DFT results

r2SCAN+rVV10 predicts that K(110) on top of LaBr3(10-10) (remark: this method failed a lab check: work of separation) has a work of separation of 0.375 J m⁻². r2SCAN+rVV10 predicts that CaHBr(001) on top of SnO2(100) has a work of separation of 0.198 J m⁻², a minimum interfacial distance of 3.08 Å and an interface dipole barrier of -0.315 eV. r2SCAN+rVV10 predicts that Fm-3m Ni(111) on P63/mmc LiNbO2(0001) has a minimum interfacial distance of 2.46 Å and an interface dipole barrier of 3.22 eV. r2SCAN+rVV10 gives the Pt(111)–LiGaO2(100) (β-NaFeO2 type) interface a film–substrate separation of 2.11 Å. r2SCAN+rVV10 predicts that the W(110)–In2O3(0001) (corundum structure) interface (remark: this method failed a lab check: a work of adhesion's change between two substrates) has a work of separation of 2.21 J m⁻², a Wad (capped at 2γ_metal) of 2.21 J m⁻² and an angle of contact of 116 °. r2SCAN+rVV10 predicts that LaCuOS(102) on top of Gd3BiO3(100) has a work of separation of 1.29 J m⁻², a minimum interfacial distance of 2.34 Å and an interface dipole barrier of -0.618 eV. r²SCAN predicts that Er6Al2Ge7 [C2/m] has a volume of 20.7 A^3/atom. r²SCAN predicts that TbMnSi2 [Cmcm] has a K0 of 122 GPa. r2SCAN+rVV10 predicts that the CuPd(110)–Ca-ended CaTiO3(010) (orthorhombic perovskite type) interface has a film–substrate separation of 2.33 Å. r2SCAN+rVV10 gives a NbS2 contact to 1L PtSe2 a Wad (unrelaxed) of 0.311 J m⁻², a vertical separation dz at the interface of 3.19 Å, a contact work function of 6.31 eV and a change in vacuum level upon adsorption of the 2D material of -0.601 eV. r2SCAN+rVV10 with HSE06 band edges gives CdO(100) with a MoO3(100) overlayer a valence band step from CdO to MoO3 of -1.49 eV and a conduction band step from CdO to MoO3 of 0.835 eV. r2SCAN with HSE06 band edges predicts that the Sn/InP(110) interface (remark: this method failed a lab check: a barrier's change between two contacts on one III–V crystal; this method failed a lab check: a barrier's change between two nitrides or other such compounds on Si or Ge) has a Schottky barrier to the conduction band of 0.324 eV and a Schottky barrier to the valence band of 1.01 eV. Experiment gives Sn on InP a Schottky barrier for electrons of 0.35 eV (300 K, n-type; average where reported values spread). r²SCAN predicts that SiO2/HfO2 (amorphous, oxide dipole layer with La/Ce = 75/25) (remark: a learned potential made the glass) has an added thickness of 2.96 Å and a ΔE per cation vs. crystalline oxide of -0.320 eV. r2SCAN+rVV10 with HSE06's edges predicts that InMoZr2 [P4/mmm] has a Schottky barrier EC − EF at the junction with GaN(10−10) (r2SCAN+rVV10, HSE06-corrected band edges) of 1.09 eV and a ΦBp at the GaN(10−10) interface (r2SCAN+rVV10, HSE06 band edges) of 2.16 eV. r2SCAN with HSE06 band edges predicts that NbNi on an a-Al2O3 substrate (remark: a learned potential made the glass; doubtful) has a Schottky barrier to the valence band of 4.47 eV. r2SCAN+rVV10 predicts that TiSe2(0001) on top of Cu(100) has a work of separation of 1.35 J m⁻², a minimum interfacial distance of 2.40 Å and a contact potential of 0.847 eV.